Sr8In2P (space group P-1), neutral Sr vacancy (6-fold site), 33-atom cell, from the pure elements by PBEsol (remark: doubtful) => ΔE<sub>f</sub> 1.51 eV
Mg<sub>5</sub>LaAg<sub>4</sub> (space group P4/mmm) by PET-MAD-S 1.6 (machine-learned potential) => lowest zone-center optical phonon frequency (negative if imaginary) 50.28 1/cm
RaPtBr5Cl (space group Cm) by mBEEF => formation energy from the elements -1.25 eV atom⁻¹
V<sub>3</sub>Mo<sub>2</sub>Rh (space group P4/mmm) by WC => density of states N(E) averaged over approximately E<sub>F</sub> ± 0.2 eV 0.841 states/eV per atom
Cu<sub>3</sub>TaSSe<sub>3</sub> (space group R3m) by mBJ => hole effective mass m<sub>h</sub>* harmonically averaged over directions 0.782 m0
Co<sub>2</sub>PdNi<sub>6</sub>(001) surface (space group C2/m), film 21.3 angstroms in thickness by HSE06 => calculated energy band gap 0.00 eV
Sn<sub>3</sub>SiGe<sub>4</sub>C<sub>8</sub> (space group Fmm2) by GW (G0W0 from PBE) => calculated energy band gap 1.95 eV
LiAgGa<sub>2</sub>S<sub>4</sub> (space group I-42m), substitutional Zn on the Ga site (ZnGa), sublattice concentration 1/8 by r2SCAN => largest on-site spin moment 0.071 μ_B
MgPb2SnS4 (space group P-1), neutral Mg interstitial, 32-atom cell by HSE06 => calculated max. energy gap near E<sub>F</sub> 1.029 eV, calculated energy gap between occupied and unoccupied states 0.000 eV
NbWMo<sub>4</sub>(010) surface (space group Cmm2), film 6.7 angstroms in thickness by HSE06 => calculated energy band gap 0.00 eV
La2Se3 (space group P21/m), neutral La interstitial, 30-atom cell by r2SCAN => maximum host-atom displacement 0.483 Å
MgCdSSe(010) surface (space group Pmc2<sub>1</sub>), film 21.5 angstroms in thickness by r2SCAN+D4 => calculated energy band gap 2.22 eV